{"formula": "CsRbHCl", "sg": "R3m", "case": "+1.6% biaxial strain in the (0001) plane, other dimensions held", "xc": "PET-OMat-S (machine-learned potential)", "strain energy E_s [meV/atom]": 1.281, "mean in-plane stress σ_∥ (positive = tensile) [GPa]": 0.348}